| Formula | Theory | Remark | Hopping diffusion barrier in the easiest direction [eV] |
|---|---|---|---|
| isolated Rh adatom on an h-BN monolayer | r2SCAN+rVV10 | this method missed its lab check on barriers | 0.048 |
| single Co adatom on the Ru_0.75Au_0.25 top layer of Ru(0001) | r2SCAN+rVV10 | not checked against measurements; the slab's magnetism may be an artefact; the added element's arrangement is assumed | 0.547 |
| a single Sb adatom on Ir(100) | GGA-PBEsol | the same calculation in r2SCAN+rVV10 missed its lab check on barriers | 1.099 |